Simulation summary

## Co1 Nb3 (space group Pm-3n)
DFT (r2SCAN) results
bulk modulus B_0: 187 GPa

## Gd2 Mg1 O4 (space group Pnma)
DFT (r2SCAN) results
bulk modulus B_0: 86 GPa

## Rb1 Tb1 Te3 Zn1 (space group Cmcm)
r2SCAN+rVV10 results
bulk modulus B_0: 23 GPa

## Se1 Te1 Zn2 (space group R3m)
DFT (r2SCAN) results
bulk modulus B_0: 56 GPa

## In2 Li7 (space group P-3m1)
DFT (r2SCAN) results
bulk modulus B_0: 24 GPa

## Bi1 Mg3 Pd4 (space group R-3m)
DFT (r2SCAN) results
bulk modulus B_0: 102 GPa

## BaAg2O2 (space group I41/amd)
DFT (r2SCAN) results
bulk modulus B_0: 67 GPa

## Hf4 N5 Zr1 (space group R-3m)
DFT (r2SCAN) results
bulk modulus B_0: 277 GPa

## CaAu3Ge (space group P4/nmm)
r2SCAN+rVV10 results
bulk modulus B_0: 93 GPa

## VMnCoGa (space group P-43m)
DFT (r2SCAN) results
bulk modulus B_0: 96 GPa

## Ca1 Fe3 O12 Si4 (space group P21)
r2SCAN+U results
bulk modulus B_0: 108 GPa

## In2 Mg3 Se6 (space group R3)
r2SCAN+rVV10 results
bulk modulus B_0: 35 GPa

## Cu3 O5 Sr2 (space group Cmmm)
r2SCAN+U results
bulk modulus B_0: 115 GPa

## Mn2Pd5Cu (space group Cmmm)
DFT (r2SCAN) results
bulk modulus B_0: 157 GPa

## BaZnGeSe4 (space group Ama2)
DFT (r2SCAN) results
bulk modulus B_0: 29 GPa

## N3 Sc2 Ti1 (space group C2/m)
DFT (r2SCAN) results
bulk modulus B_0: 240 GPa